DFT-LDA run on RuIrCo (P3m1, no. 156) finished: density of states within about 0.2 eV of the Fermi level = 1.213 states/eV per atom, mean Fermi velocity = 4.134 10⁵ m/s, spin polarisation near the Fermi level = -5.39 %, largest spin moment on one atom = 1.244 μB
DFT (PBEsol) run on Ti4CoAlN2 (P-6m2, no. 187) finished: density of states within about 0.2 eV of the Fermi level = 0.726 states/eV per atom
DFT-LDA run on HfZrSe2Te2 (Cm), sheet, 2 layers finished: density of states within about 0.2 eV of the Fermi level = 0.219 states/eV per atom
DFT (PBE) run on PdNiGeSi(100) (Pmn2_1, no. 31), 7.0 Å film finished: density of states within about 0.2 eV of the Fermi level = 0.421 states/eV per atom
DFT (PBE) run on Co2AgCu4(100) (C2/m, no. 12), 5.3 Å film finished: density of states within about 0.2 eV of the Fermi level = 0.735 states/eV per atom, spin polarisation near the Fermi level = -51.04 %, largest spin moment on one atom = 1.810 μB
DFT-LDA run on NaHg, (001) film, about 8 Å thick, with Pb for the outermost Hg finished: density of states within about 0.2 eV of the Fermi level = 0.405 states/eV per atom
DFT (PBE) run on PtNiGeSi (Pmn2_1, no. 31) finished: density of states within about 0.2 eV of the Fermi level = 0.315 states/eV per atom
DFT (r2SCAN) run on PdNiSi2(010) (Pmn2_1, no. 31), 16.1 Å film finished: density of states within about 0.2 eV of the Fermi level = 0.370 states/eV per atom